We ran r2SCAN on HSE06 geometries on a complex of beryllium incorporated on the aluminum sublattice and lithium incorporated on the aluminum sublattice in aluminium nitride (charge -1, spin 1, about C1 symmetry, nucleus: Al with 4 N at 1.88 to 1.89 Å, 1.89 Å from the atom with the most spin) and found that its ²⁷Al quadrupolar coupling constant is -2.64 MHz and its spin density integrated over the atom's Voronoi cell is -0.001 electrons.
We ran DD-PBE0 on HSE06 geometries on interstitial Ni in α-Al2O3 (R-3c) (charge +2, spin 1, about S6 symmetry, nucleus: Al with 6 O at 1.82 to 1.98 Å and 1 Ni at 2.24 Å, 2.24 Å from the atom with the most spin, mean of 2 alike) and found that its ²⁷Al quadrupolar coupling constant is -1.94 MHz and its spin density integrated over the atom's Voronoi cell is -0.006 electrons.
When Al on Sn's site next to Al on Sn's site in rutile SnO2 (P42/mnm) (charge -1, spin 1/2, about Cs symmetry, nucleus: Al with 6 O at 1.89 to 2.11 Å, part of the defect, 2.11 Å from the atom with the most spin) is calculated with PBEsol on HSE06 geometries, the ²⁷Al quadrupolar coupling constant is -3.29 MHz and the spin density integrated over the atom's Voronoi cell is -0.006 electrons.
When a complex of aluminum incorporated on the silicon sublattice and phosphorus incorporated on the silicon sublattice in zircon-type hafnium(IV) silicate (charge +1, spin 1/2, about Cs symmetry, nucleus: Al with 4 O at 1.70 to 1.81 Å, part of the defect, 1.81 Å from the atom with the most spin) is calculated with HSE06 hybrid DFT (remark: the sign means little, as η is near 1), the ²⁷Al quadrupolar coupling constant is 13.2 MHz and the quadrupole asymmetry parameter is 0.97.
When a complex of aluminum incorporated on the germanium sublattice and aluminum incorporated on the germanium sublattice in rutile germanium oxide (P4<sub>2</sub>/mnm) (charge -1, spin 1/2, about Cs symmetry, nucleus: Al with 6 O at 1.84 to 2.01 Å, part of the defect, 2.01 Å from the atom with the most spin) is calculated with r2SCAN on HSE06 geometries, the ²⁷Al quadrupolar coupling constant is -3.98 MHz and the spin density integrated over the atom's Voronoi cell is -0.007 electrons.
When Al on Mg's site next to Sc on Mg's site in MgO (Fm-3m) (charge +1, spin 1/2, about C2v symmetry, nucleus: Al with 6 O at 1.93 to 1.99 Å, part of the defect, 3.02 Å from the atom with the most spin) is calculated with HSE06 hybrid DFT, the ²⁷Al quadrupolar coupling constant is 2.39 MHz, the quadrupole asymmetry parameter is 0.30, the spin density integrated over the atom's Voronoi cell is 0.010 electrons, the integrated s spin density inside the atomic PAW sphere is 0.007 electrons and the integrated d spin density inside the atomic PAW sphere is 0.001 electrons.
When a complex of aluminum incorporated on the zirconium sublattice and carbon incorporated on the oxygen sublattice in hafnium zirconate (Pc) (polar orthorhombic phase, Hf and Zr in alternate (001) planes, charge 0, spin 1/2, on the O site with 1 Hf and 2 Zr at a mean 2.11 Å, about C1 symmetry, nucleus: Al with 3 O at 1.77 to 1.85 Å and 1 C at 1.94 Å, part of the defect, 1.94 Å from the atom with the most spin) is calculated with PBEsol on HSE06 geometries, the ²⁷Al quadrupolar coupling constant is -18.0 MHz and the spin density integrated over the atom's Voronoi cell is 0.014 electrons.